{"compound": "MgHg2Te3", "space_group": "Cc, no. 9", "system": "iron interstitial defect (Fe_{i})", "method": "r2SCAN+rVV10, against HSE06's band edges", "deepest defect transition level, from the nearer of the VBM and CBM [eV]": 0.31}
{"compound": "Sb2SiTe4", "space_group": "R-3m, no. 166", "system": "hydrogen interstitial defect (H_{i})", "method": "a hydrogen-like model (on r2SCAN+rVV10's band mass)", "remark": "a hydrogen-like estimate", "deepest defect transition level, from the nearer of the VBM and CBM [eV]": 0.00, "donor level below the CBM [eV]": 0.00}
{"compound": "La3YO6", "space_group": "R-3, no. 148", "system": "beryllium interstitial defect (Be_{i})", "method": "r2SCAN, against HSE06's band edges", "deepest defect transition level, from the nearer of the VBM and CBM [eV]": 0.97}
{"compound": "Ca4GeN4", "space_group": "P21/c, no. 14", "system": "aluminum interstitial defect (Al_{i})", "method": "r2SCAN, against HSE06's band edges", "deepest defect transition level, from the nearer of the VBM and CBM [eV]": 0.59}
{"compound": "Y3Ga5O12", "space_group": "Ia-3d", "system": "interstitial Mg", "method": "r2SCAN, against HSE06's band edges", "deepest defect transition level, from the nearer of the VBM and CBM [eV]": 1.24}
{"compound": "Cs2Sn2ICl5", "space_group": "Amm2", "system": "S on Cl's site", "method": "a hydrogen-like model (on r2SCAN+rVV10's band mass)", "remark": "a hydrogen-like estimate", "deepest defect transition level, from the nearer of the VBM and CBM [eV]": 0.00, "dopant acceptor ionization energy EA − EV [eV]": 0.00}
{"compound": "Ca3Ta2O8", "space_group": "I41/a", "system": "interstitial Mg", "method": "r2SCAN, against HSE06's band edges", "deepest defect transition level, from the nearer of the VBM and CBM [eV]": 1.24}
{"compound": "PNF2", "space_group": "Cmc21", "system": "Si on P's site", "method": "r2SCAN+rVV10, against HSE06's band edges", "deepest defect transition level, from the nearer of the VBM and CBM [eV]": 2.95, "acceptor energy level EA measured from the top of the valence band [eV]": 2.95, "classical barrier for nonradiative carrier capture [eV]": 2.82, "acceptor-related emission peak energy [eV]": 3.58}
{"compound": "CdZnSi2P4", "space_group": "I-4", "system": "interstitial Mg", "method": "r2SCAN, against HSE06's band edges", "deepest defect transition level, from the nearer of the VBM and CBM [eV]": 0.14}
{"compound": "lakargiite (CaZrO3)", "system": "magnesium interstitial defect (Mg_{i})", "method": "r2SCAN, against HSE06's band edges", "deepest defect transition level, from the nearer of the VBM and CBM [eV]": 0.42}
{"compound": "4H-SiC", "space_group": "P63mc, no. 186", "system": "carbon-site boron (B_{C})", "method": "r2SCAN, against HSE06's band edges", "deepest defect transition level, from the nearer of the VBM and CBM [eV]": 0.86, "dopant acceptor ionization energy EA − EV [eV]": 0.86}
{"compound": "Cu2CdGeTe2Se2", "space_group": "C2", "system": "interstitial H", "method": "r2SCAN+rVV10, against HSE06's band edges", "deepest defect transition level, from the nearer of the VBM and CBM [eV]": 0.23, "donor level below the CBM [eV]": 0.23, "acceptor energy level EA measured from the top of the valence band [eV]": 0.56, "H⁺ interstitial formation energy at the valence band edge [eV]": 1.29}